With GGA-PBEsol, we obtain for tetragonal Sr2CuCoO6 (#123) (+1% uniaxial strain along [100]) a lattice constant c of 7.564 Å, a density of 5.901 g/cm³, a mean distance to the nearest neighbour of 2.030 Å, a shortest distance from Cu to its first shell of neighbours of 1.902 Å, a longest distance from Cu to its first shell of neighbours of 1.968 Å and a mean transverse strain of -0.309 %.

With GGA-PBEsol, we obtain for rhombohedral PbSnS2 (#166) (+1.5% biaxial strain in the (11-20) plane) a lattice constant c of 20.48 Å, a density of 6.441 g/cm³, a mean distance to the nearest neighbour of 2.900 Å, a shortest distance from S to its first shell of neighbours of 2.883 Å, a longest distance from S to its first shell of neighbours of 2.988 Å and a strain normal to the (11-20) plane of -1.119 %. Experimentally, unstrained PbSnS2 (teallite, Pnma) has a density of 6.36 g/cm³.

With GGA-PBEsol, we obtain for rhombohedral NaCu3O2 (#166) (remark: doubtful) a lattice constant c of 8.279 Å and a mean distance from the Na site to its 2 nearest neighbours of 2.200 Å.

With GGA-PBEsol, we obtain for SnGeSi14 (P-42m) (-1.5% uniaxial strain along [100]) a lattice constant c of 11.07 Å, a density of 2.913 g/cm³, a mean distance to the nearest neighbour of 2.370 Å, a shortest distance from Ge to its first shell of neighbours of 2.380 Å, a longest distance from Ge to its first shell of neighbours of 2.380 Å and a mean transverse strain of 0.446 %.